formula & system & functional & remark & a$_{iso}$(¹⁴N) [MHz] & ¹⁴N dipolar HFCC A$_{dip}$ (A∥ = A$_{iso}$ + 2A_dip) [MHz] & quadrupolar coupling constant C$_{Q}$ for nitrogen-14 [MHz] & asymmetry parameter η & Voronoi spin population of the atom [electrons] & s-orbital spin population in the atom's PAW sphere [electrons] \\
\hline
wurtzite AlN & complex formed by a Sc dopant on an Al site and the H interstitial ($\mathrm{Sc_{Al}}$–$\mathrm{H_{i}}$), charge 0, spin 1/2, about Cs symmetry, nucleus: N with 3 Al at 1.86 to 1.87 Å and 1 Sc at 2.05 Å, 2.44 Å from the atom with the most spin, mean of 2 alike & HSE06 & this charge is never the stable one & 3.96 & 2.28 & -0.94 & 0.05 & 0.038 & 0.002 \\